Calculated properties

Compound & Space group & System & Theory & Remark & Calculated band gap [eV] \\
\hline
Y$_2$NiPtC & P4/mmm & - & r2SCAN & - & 0.00 \\
Sr$_2$Sc$_2$Si$_2$O & I4/mmm & lattice parameters set to Ca$_2$Sc$_2$Si$_2$O values & r2SCAN-L & - & 0.00 \\
Ti$_2$ZrRh & P4/mmm & - & PBEsol & - & 0.00 \\
Cs$_2$La$_2$SSe$_3$ & P3m1 & - & GW (G0W0 from r2SCAN) & - & 3.43 \\
Sr$_3$CaF$_8$ & I4/mmm & - & SOGGA & - & 6.87 \\
Y$_3$Al & Pm-3m & - & WC & - & 0.00 \\
Ti$_3$TeSe & Cmcm & - & HSE06+D3(BJ) & - & 0.00 \\
V$_5$RhSi$_2$ & P-4m2 & - & HSE06 & - & 0.00 \\
AgIn$_2$PS$_2$ & I-4m2 & lattice parameters set to AgIn$_2$AsS$_2$ values & HSE06 & - & 1.10 \\
LuAuSi & P6$_3$mc & lattice parameters set to LaAuSi values & HISS+SOC & doubtful & 0.00 \\
NaLaIn2Cl6 & R3 & - & GW (G0W0 from r2SCAN) & - & 6.65 \\
InAl$_2$SbAs$_2$ & P3m1 & - & r2SCAN0 & - & 1.92 \\